- WOI2 + O⁺ + 2e⁻ channel in the electron ionization of gas-phase WO2I2: B2GP-PLYP-D3(BJ)//ωB97X-D3(BJ) (remark: not checked against measurements) thermochemical threshold Eth(0 K) 20.94 eV
- electron-impact ion-pair formation from gas-phase WH2Cl2 giving WHCl2⁺ and H⁻: B2GP-PLYP-D3(BJ)//ωB97X-D3(BJ) (remark: not checked against measurements) thermochemical threshold Eth(0 K) 10.40 eV
- fragmentation of gaseous HfF(OH)2 into HfF(OH) and OH⁻ upon electron capture: PBE0-D3(BJ)//ωB97X-D3(BJ) (remark: not checked against measurements) thermochemical threshold Eth(0 K) 3.90 eV
- gas-phase dissociative ionization e⁻ + Si(OMe)3(OAc) → Si(OMe)2(OAc)⁺ + OCH3 + 2 e⁻: B2GP-PLYP-D3(BJ)//ωB97X-D3(BJ) (remark: not checked against measurements) thermochemical threshold Eth(0 K) 10.53 eV
- the gas-phase dissociative ionization e⁻ + AlH3(NMe3) → AlH2(NMe3) + H⁺ + 2 e⁻: ωB97M-V//ωB97X-D3(BJ) (remark: not checked against measurements) thermochemical threshold Eth(0 K) 17.32 eV
- gas-phase dissociative electron attachment e⁻ + SiH2Et2 → SiHEt2 + H⁻: B2GP-PLYP-D3(BJ)//ωB97X-D3(BJ) (remark: not checked against measurements) thermochemical threshold Eth(0 K) 3.37 eV
- gas-phase ion-pair formation e⁻ + Co(MeCp)(CO)2 → Co(CO)2⁺ + MeCp⁻ + e⁻: ωB97M-V//ωB97X-D3(BJ) (remark: not checked against measurements) thermochemical threshold Eth(0 K) 8.36 eV
- dissociative ionization of gaseous CF3CH2I to CF3⁺ + CH2I + 2e⁻ by electron impact, parent molecule: 1,1,1-trifluoro-2-iodoethane: ωB97M-V//ωB97X-D3(BJ) thermochemical threshold Eth(0 K) 13.09 eV